Computed values

Crystal; Symmetry; System; Method; Remark; Result
silicon; -; Au_{Si}-Li_{i} associate, spin magnetic moments of 3 and 2 μB in charge states +1 and 0, respectively; HISS; "the spin is unsure; such values missed their lab check"; "FWHM at 0 K of the luminescence from electron capture by a centre of charge +1 0.13 eV; photoluminescence linewidth at 0 K for recombination of a valence-band hole with the defect in charge state 0 0.13 eV"
beta-gallium(III) oxide; #12; Ca_{Ga}-V_{Ga} associate, Ga sites: CN = 4 to O, d_avg = 1.84 Å, and CN = 6 to O, d_avg = 2.00 Å, M = 1 μB (q = -1), 0 μB (q = -2); HISS; "one charge is never the lowest (negative U); the host also self-traps holes; such values missed their lab check"; photoluminescence linewidth at 0 K for recombination of a valence-band hole with the defect in charge state -2 0.62 eV